DFT results

Cu2Al3 (space group I4/mmm); PET-MAD-S 1.6 (machine-learned potential); ΔEf -0.14 eV atom⁻¹
4H-gallium monoselenide; r2SCAN+D3(BJ); ΔEf -0.68 eV atom⁻¹; vs measured: GaSe (phase not stated): formation enthalpy = -158.99 kJ/mol (298 K)
K2AuP (space group Cmcm); PBE+D3(BJ); ΔEf -0.50 eV atom⁻¹
monoclinic GaAlO3; DFT (PBEsol) (remark: doubtful: it includes the strain energy of another functional's geometry); ΔEf -2.44 eV atom⁻¹
AlInCs2Br2Cl4 (space group I4/mmm); SevenNet-0+D3(BJ) (machine-learned potential); ΔEf -1.72 eV atom⁻¹
Nb2SiN (space group Amm2); optB88-vdW (remark: doubtful: it includes the strain energy of another functional's geometry); ΔEf -0.52 eV atom⁻¹
Si2CGe (space group P3m1); DFT (PBEsol); ΔEf 0.34 eV atom⁻¹
Bi3SbSeS2Te3 (space group Cm); r2SCAN+D3(BJ) (remark: doubtful: it includes the strain energy of another functional's geometry); ΔEf -0.28 eV atom⁻¹
Zn4MgO5 (space group Imm2); DFT (PBEsol); ΔEf -1.71 eV atom⁻¹
Ge2SSe (space group Pmn21); vdW-DF-C09 (remark: doubtful: it includes the strain energy of another functional's geometry); ΔEf -0.42 eV atom⁻¹
SnGe (space group P3m1); r2SCAN meta-GGA; ΔEf 0.10 eV atom⁻¹
Pb2SSe (space group R-3m); rev-vdW-DF2 (remark: doubtful: it includes the strain energy of another functional's geometry); ΔEf -0.63 eV atom⁻¹